Calculated properties

* otherwise H-terminated Ge(001)-(2×1), reaction Si2H6(g) → SiH3* + SiH3* (dissociative adsorption; SiH3 goes to the Ge atom and SiH3 to the Sn atom) at neighbouring atoms of two dimers in one row (bare Ge and bare Sn), 2.56 nm² slab cell: RPBE//r2SCAN+rVV10 (remark: r2SCAN+rVV10 missed its lab check on barriers; a lower path may exist) activation barrier (from the adsorbed state) 0.75 eV, transition-state energy (relative to the separated reactants) 0.97 eV, reverse barrier 2.04 eV, overall barrier (largest rise from any state to a later one) 0.97 eV
* Cl-terminated Ge(111), reaction GeCl2(g) + Cl* → GeCl3* (insertion in a surface bond) at a surface Ge atom, 1.25 nm² slab cell: HSE06-D3(BJ)//r2SCAN+rVV10 with a CCSD(T) cluster correction (remark: not checked against measurements) activation barrier (from the adsorbed state) 1.19 eV, transition-state energy (relative to the separated reactants) 0.82 eV, reverse barrier 1.07 eV, overall barrier (largest rise from any state to a later one) 1.19 eV
* otherwise clean GaN(10-10) slab with a single Mg atom in the nearest like top site that has no bond to the site, reaction CH3* + H* → CH4(g) (recombinative desorption) at two bonded surface atoms (Ga-CH3 and N-H), 1.32 nm² slab cell: rev-vdW-DF2//r2SCAN+rVV10 (remark: r2SCAN+rVV10 missed its lab check on barriers) activation barrier 2.23 eV, reverse barrier (from the adsorbed products) 1.07 eV
* Si(111), with one OH on each top Si atom, reaction O-H* + Ti(NMe2)4 → O-Ti(NMe2)3* + HNMe2 (first ligand exchange), periodic cell with a 1.15 nm² cross section: r2SCAN+rVV10 (remark: this method missed its lab check on barriers; the saddle may be that of another motion) activation barrier (from an intermediate) 0.09 eV, transition-state energy (relative to the separated reactants) -0.84 eV, reverse barrier (from the adsorbed products) 1.10 eV, overall barrier (largest rise from any state to a later one, desorption included) 0.57 eV
* Cl-terminated Si0.5Ge0.5(100)-(2×1) surface with one Cl per dimer atom, etch step (*Ge)2(*SiCl)GeCl → the surface without it + GeCl2(g) (GeCl2 leaving, with its neighbour's Cl), one Ge whose initial neighbour distances are Cl 2.16, Ge 2.44, Ge 2.45, Si 2.47 Å, in a 1.22 nm² cell: RPBE//r2SCAN+rVV10 (remark: r2SCAN+rVV10 missed its lab check on barriers; for the first to leave a perfect terrace; no saddle was found; one random arrangement of the alloy) activation barrier 2.92 eV
* a-GeSe2, reaction Se-Se + CH3OH → Se-OCH3 + H-Se of one molecule with one Se-Se bond, 3 typical bonds, averaged: rev-vdW-DF2 on r2SCAN+rVV10 geometries (remark: barely checked against measurements; a learned potential made the glass; probably about 0.2 eV too low, to judge by coupled cluster on molecules) activation barrier (from the molecule's lowest state beside the bond) 2.20 eV
* (101)-oriented alpha-cristobalite SiO2 with a silanol number of 4.9 OH/nm2 (all single silanols), reaction O-BH2* + NH3 → O-BH(NH2)* + H2 (co-reactant's ligand exchange; following O-H* + BH3 → O-BH2* + H2; the grafted B is bonded to one O of the surface), periodic cell with a 1.63 nm² cross section: HSE06-D3(BJ)//r2SCAN+rVV10 with a ωB97M-V cluster correction (remark: r2SCAN+rVV10 missed its lab check on barriers) activation barrier (from the adsorbed state) 1.29 eV, transition-state energy (relative to the separated reactants) -0.01 eV, reverse barrier (from the adsorbed products) 1.33 eV
* H-terminated InN(0001) apart from the reaction site, reaction CH3* + H* → CH4(g) (recombinative desorption) at two neighbouring top atoms (In-CH3 and In-H), H coverage of 3/4 monolayer, surface supercell of 1.30 nm²: r2SCAN+rVV10 (remark: this method missed its lab check on barriers) activation barrier 1.79 eV
* silicon-rich hydrogenated amorphous silicon nitride (SiN:H) with 13% H (modelled as Si52N56H16), reaction Si-Si + NH3 → Si-NH2 + H-Si of one molecule with one Si-Si bond, at one 2.37 Å bond picked for a low product, with the attacked Si bonded to 3 N and 1 Si, and the leaving Si to 3 N and 1 Si at angles of 98°, 98° and 117° to the bond: rev-vdW-DF2 on r2SCAN+rVV10 geometries (remark: barely checked against measurements; the glass is a bond-switching model; other bonds change too; probably about 0.2 eV too low, to judge by coupled cluster on molecules; includes the molecule's move from another atom, where it may react more easily) activation barrier (from the molecule's lowest state beside the bond) 1.68 eV
* OH- and H-covered (10-10) face of GaN (one OH on each topmost gallium, one H on each topmost nitrogen), etch step *Ga + *NH + HF(g) + H2O(g) → *Ga-F + *NH-H + H2O(g) (HF splitting its H-F bond over Ga and NH, with H2O as the proton's relay), periodic slab with a lateral area of 0.99 nm²: RPBE//r2SCAN+rVV10 (remark: not checked against measurements; a higher saddle may lie on the way; other bonds change too; the saddle may be that of another motion) activation barrier (from the adsorbed state) 1.01 eV, transition-state energy (relative to the separated reactants) 0.56 eV, reverse barrier (from an intermediate) 1.25 eV
* amorphous AlOF, ligand transfer F* + SiCl(CH3)3 → Cl* + SiF(CH3)3, which hands Cl to a top Al atom (originally bonded to 4 F and 2 O), 1.39 nm² cell: r2SCAN+rVV10 (remark: this method missed its lab check on barriers; one site of one small amorphous model; the starting site has a lower form) activation barrier (from the adsorbed state) 1.10 eV, transition-state energy (relative to the separated reactants) 0.42 eV, reverse barrier (from the adsorbed products) 1.77 eV
* fluorinated rutile SnO2(110), with 9.3 F per nm², ligand transfer F* + HCl → Cl* + HF, which hands Cl to a top Sn atom (originally bonded to 5 O and 1 F), 1.29 nm² cell: HSE06-D3(BJ)//r2SCAN+rVV10 (remark: r2SCAN+rVV10 missed its lab check on barriers; sensitive to the slab's thickness) activation barrier (from the adsorbed state) 0.97 eV, transition-state energy (relative to the separated reactants) 0.65 eV, reverse barrier (from the adsorbed products) 1.34 eV, overall barrier (largest rise from any state to a later one, desorption included) 0.97 eV
* otherwise clean Ge(001)-2×1 in which the first atom's dimer partner is one Ga atom, reaction Cl* + H* → HCl(g) (recombinative desorption) at neighbouring atoms of two dimers in one row (Ge-Cl and Ge-H), 2.56 nm² slab cell: RPBE//r2SCAN+rVV10 (remark: r2SCAN+rVV10 missed its lab check on barriers; the saddle may be that of another motion) activation barrier 1.56 eV, reverse barrier (from the adsorbed products) 0.05 eV
* bare monoclinic ZrO2(-111), reaction WF5* → WF4* + F* (further dissociation; following WF6 → WF5* + F*; the grafted W is bonded to two O of the surface), 1.33 nm² cell: RPBE//r2SCAN+rVV10 (remark: not checked against measurements) activation barrier 0.61 eV, reverse barrier 0.68 eV
* bare MgO(100), reaction AlMe3 → AlMe2* + Me* (dissociative adsorption), 1.41 nm² cell: HSE06-D3(BJ)//r2SCAN+rVV10 (remark: r2SCAN+rVV10 missed its lab check on barriers) activation barrier (from the adsorbed state) 2.13 eV, transition-state energy (relative to the separated reactants) -0.18 eV, reverse barrier 0.06 eV
* (111) surface of diamond covered with hydrogen except at the reaction site, reaction H(g) + CH3* → CH4(g) (abstraction by a radical) at a surface C atom, H adsorbed on a neighbouring C atom, 0.88 nm² slab cell: ωB97M-V//r2SCAN+rVV10 with a CCSD(T) cluster correction (remark: r2SCAN+rVV10 missed its lab check on barriers) activation barrier (from the adsorbed state) 1.35 eV, transition-state energy (relative to the separated reactants) 1.33 eV, reverse barrier (from the adsorbed products) 2.42 eV
* TiN(111) terminated by a full NH layer at the next N lattice sites, reaction N-TiCl3* + H → N-TiCl2* + HCl (ligand's removal by a hydrogen atom; following N-H* + TiCl4 → N-TiCl3* + HCl; the grafted Ti is bonded to one N and two NH of the surface), 0.93 nm² slab cell: rev-vdW-DF2//r2SCAN+rVV10 (remark: not checked against measurements) activation barrier (from the adsorbed state) -0.06 eV, transition-state energy (relative to the separated reactants) -0.22 eV, reverse barrier (from the adsorbed products) 1.96 eV, overall barrier (largest rise from any state to a later one, desorption included) 0.43 eV
* bare monoclinic HfO2(-111), reaction WCl5 → WCl4* + Cl* (dissociative adsorption), 1.31 nm² slab cell: r2SCAN+rVV10 (remark: this method missed its lab check on barriers) activation barrier (from the adsorbed state) 0.42 eV, transition-state energy (relative to the separated reactants) -3.31 eV, reverse barrier 0.62 eV
* W(110), with half a layer of O in threefold hollows (2×1), reaction N2H4 → NHNH2* + H* (dissociative adsorption), 1.13 nm² cell: rev-vdW-DF2//r2SCAN+rVV10 (remark: r2SCAN+rVV10 missed its lab check on barriers) activation barrier (from the adsorbed state) 0.58 eV, transition-state energy (relative to the separated reactants) -0.95 eV, reverse barrier 0.35 eV
* amorphous HfOF2, ligand transfer F* + Al(CH3)3 → CH3* + AlF(CH3)2, which hands CH3 to a top Hf atom (originally bonded to 6 F), lateral cell area of 1.39 nm²: r2SCAN+rVV10 (remark: this method missed its lab check on barriers; a higher saddle may lie on the way; one site of one small amorphous model; the barrier may be largely the molecule's release from another site) activation barrier (from the adsorbed state) 0.48 eV, transition-state energy (relative to the separated reactants) -0.98 eV, reverse barrier (from the adsorbed products) 0.83 eV
* bare wurtzite ZnO(10-10), reaction AlCl3 → AlCl2* + Cl* (dissociative adsorption), 1.34 nm² cell: HSE06-D3(BJ)//r2SCAN+rVV10 (remark: r2SCAN+rVV10 missed its lab check on barriers) activation barrier (from the adsorbed state) 0.27 eV, transition-state energy (relative to the separated reactants) -3.60 eV, reverse barrier 0.21 eV
* hydroxylated bixbyite Y2O3(111) with 3.1 bridging OH/nm², reaction O-H* + SiH3(NiPr2) → O-SiH3* + HNiPr2 (first ligand exchange), 1.94 nm² slab cell: RPBE//r2SCAN+rVV10 (remark: r2SCAN+rVV10 missed its lab check on barriers; a higher saddle may lie on the way) activation barrier (from the adsorbed state) 0.78 eV, transition-state energy (relative to the separated reactants) 1.10 eV, reverse barrier (from the adsorbed products) 0.60 eV
* bare Rh(111) facet, reaction WF6 → WF5* + F* (dissociative adsorption), 0.99 nm² slab cell: RPBE//r2SCAN+rVV10 (remark: r2SCAN+rVV10 missed its lab check on barriers; its electronic state is in doubt; r2SCAN+rVV10's magnetism here may be an artefact; the saddle covers only part of the step; the saddle may be that of another motion) activation barrier (from the adsorbed state) 0.26 eV, transition-state energy (relative to the separated reactants) 1.70 eV, reverse barrier 0.06 eV, overall barrier (largest rise from any state to a later one) 1.70 eV
* clean ZrN(100) slab, etch step CHF3(g) → CHF2 (on 2 Zr) + F (on 1 Zr) (CHF3 breaking its C-F bond), lateral cell area of 1.36 nm²: rev-vdW-DF2//r2SCAN+rVV10 (remark: not checked against measurements; its electronic state is in doubt) activation barrier (from the adsorbed state) 0.58 eV, transition-state energy (relative to the separated reactants) 0.24 eV, reverse barrier 3.17 eV, overall barrier (largest rise from any state to a later one) 0.58 eV
* a-Ta2O5, reaction Ta-O + CH3OH → Ta-OCH3 + H-O of one molecule with one Ta-O bond, for one representative 2.03 Å Ta–O bond, attacked Ta coordinated by 6 O, leaving O by 3 Ta, at 130° and 135° to the breaking bond: r2SCAN+rVV10 (remark: barely checked against measurements; a learned potential made the glass; other bonds change too; probably about 0.2 eV too low, to judge by coupled cluster on molecules; the search is unsure in glasses with a metal; includes the molecule's move from another atom, where it may react more easily; the attacked bond doesn't fully break) activation barrier (from the molecule's lowest state beside the bond) 1.65 eV
* clean InAs(001)-β2(2×4), reaction H2O(g) → OH* + H* (dissociative adsorption) at the two atoms of one dimer (bare As and bare As), the dimer is a top one, 2.96 nm² cell: rev-vdW-DF2//r2SCAN+rVV10 (remark: r2SCAN+rVV10 missed its lab check on barriers; a higher saddle may lie on the way; the adsorbed state is at another site) activation barrier (from the adsorbed state) 2.33 eV
* amorphous Si2N2O surface bearing 1.7 NH2 groups, 3.4 OH groups and 3.4 NH groups per square nanometer, etch step (*O)SiF3 + HF(g) → *OH + SiF4(g) (HF breaking the last Si-O back bond, with a neighbouring group of the surface as the proton's relay; once the site has reacted with 2 HF; the site also has a dative bond to *NH2), Si centre, initial d(Si–F) = 1.64, 1.64, 1.67 Å, d(Si–N) = 1.74 Å, d(Si–O) = 1.77 Å, breaking the bond initially 1.77 Å long, 1.18 nm² cell: HSE06-D3(BJ)//r2SCAN+rVV10 (remark: r2SCAN+rVV10 missed its lab check on barriers; a higher saddle may lie on the way; its edge-sharing tetrahedra may be unusually reactive; one patch of a glass that a learned potential made; one site of one small amorphous model; other bonds change too; the reference surface relaxed to a lower form; the surface is metastable, as it has a lower form) activation barrier (from the adsorbed state) 1.44 eV, transition-state energy (relative to the separated reactants) 0.71 eV, reverse barrier (from the adsorbed products) 1.15 eV
* otherwise H-covered 4H-SiC(0001) with bilayer steps, reaction CH3Cl(g) → CH3* + Cl* (dissociative adsorption) at two neighbouring atoms of a step's edge (bare C and bare C), 2.62 nm² cell: RPBE//r2SCAN+rVV10 (remark: r2SCAN+rVV10 missed its lab check on barriers; a higher saddle may lie on the way; a spin crossing wasn't calculated; its electronic state is in doubt) activation barrier (from the adsorbed state) 1.44 eV, overall barrier (largest rise from any state to a later one) 1.59 eV
* clean (110)-oriented GaSb surface, reaction H2O(g) → OH* + H* (dissociative adsorption; OH goes to the Ga atom and H to the Sb atom) at two bonded surface atoms (bare Ga and bare Sb), 1.58 nm² slab cell: HSE06-D3(BJ)//r2SCAN+rVV10 (remark: r2SCAN+rVV10 missed its lab check on barriers) activation barrier (from the adsorbed state) 1.64 eV, transition-state energy (relative to the separated reactants) 0.85 eV, reverse barrier 0.76 eV
* β-Si3N4(0001) at surface densities of 6.0 Cl nm⁻² and 6.0 NH nm⁻², etch step (*N)SiCl3 + Cl2(g) → *NCl + SiCl4(g) (Cl2 breaking the last Si-N back bond; once the site has reacted with 2 HCl), periodic slab with a lateral area of 1.50 nm²: HSE06-D3(BJ)//r2SCAN+rVV10 with a ωB97M-V cluster correction (remark: r2SCAN+rVV10 missed its lab check on barriers; a lower path may exist; includes the strain of a crowded layer) activation barrier (from the adsorbed state) 2.81 eV, transition-state energy (relative to the separated reactants) 2.58 eV, reverse barrier (from the adsorbed products) 3.64 eV, overall barrier (largest rise from any state to a later one, desorption included) 2.81 eV
* bare β-Ga2O3(010), reaction NH3 → NH2* + H* (dissociative adsorption), 1.37 nm² cell: RPBE//r2SCAN+rVV10 (remark: r2SCAN+rVV10 missed its lab check on barriers) activation barrier (from the adsorbed state) 0.75 eV, transition-state energy (relative to the separated reactants) -0.55 eV, reverse barrier 1.20 eV
* hydroxylated anatase TiO2(001) with 4.7 terminal OH/nm², reaction O-Ti(NMe2)3* → O-TiH(NMe2)2* + MeN=CH2 (β-hydride elimination; following O-H* + Ti(NMe2)4 → O-Ti(NMe2)3* + HNMe2; the grafted Ti is bonded to one O of the surface), 1.28 nm² slab cell: RPBE//r2SCAN+rVV10 (remark: not checked against measurements; the saddle may be that of another motion; the starting surface has a lower form) activation barrier 2.25 eV, reverse barrier (from the adsorbed products) 0.36 eV, overall barrier (largest rise from any state to a later one, desorption included) 2.25 eV